First-principles data

Formula	Symmetry	Theory	Remark	Result
monolayer MoSe2 on Sn(100)	-	r2SCAN+rVV10	-	work of adhesion W_adh for rigid separation 0.412 J/m2; vertical distance between the monolayer and the surface 3.30 Å; work function Φ of the contact 4.21 eV; vacuum level with the sheet relative to that without it 0.302 eV
α-GaGeTe (0001)/rhombohedral Al₂O₃ (0001) interface	-	r2SCAN+rVV10	-	work of separation per unit area 0.370 J/m2; closest atomic contact across the interface 2.96 Å; interface dipole (ID) -0.311 eV
hcp Os (0001)/wurtz-stannite Cu₂MgSiS₄ (010) interface	-	r2SCAN+rVV10	this method failed a lab check: work of separation	work of separation per unit area 1.60 J/m2
Ra₂CaO₃	P3̄m1	r²SCAN	-	magnetization M 0.00 μB/atom
In on top of BP (110)	-	r2SCAN with HSE06 band edges	this method failed a lab check: a barrier's change between two contacts on one III–V crystal; this method failed a lab check: a barrier's change between two nitrides or other such compounds on Si or Ge	electron barrier height 1.45 eV; hole barrier height 0.498 eV
fluorite-type NiSi₂ (111)/cubic ZrC (100) interface	-	r2SCAN+rVV10	-	work of separation per unit area 2.46 J/m2; closest atomic contact across the interface 1.91 Å; ΔΦ (NiSi₂ relative to ZrC) 0.555 eV
P63/mmc GaS(0001) on F-43m BP(110)	-	r2SCAN+rVV10	-	work of separation per unit area 0.263 J/m2; closest atomic contact across the interface 3.57 Å; interface dipole (ID) -0.0904 eV
hexagonal Ru (0001) deposited on monoclinic Te₂O₅ (100), coincidence cell 2	-	r2SCAN+rVV10 with HSE06 band edges	this method failed a lab check: a barrier's change between two metals on one substrate	electron barrier height 0.892 eV; hole barrier height 2.44 eV